DFT results

amorphous InGaZnO4 (cooled at 3 K/ps), O atom (bonded to 1 In, 2 Ga and 1 Zn; 2.63 Å from the defect) at interstitial H (charge -1; as a hydroxyl; nearest metals Ga at 2.4 Å, Ga at 2.4 Å, In at 2.6 Å, In at 2.7 Å and In at 2.9 Å)
functional: LAK on r²SCAN geometries
remark: such values missed their lab check; a learned potential made the glass; metals trap two of the electrons, and in HSE06 such forms are almost never as stable as charge +1
¹⁷O quadrupolar coupling constant C_Q: -1.08 MHz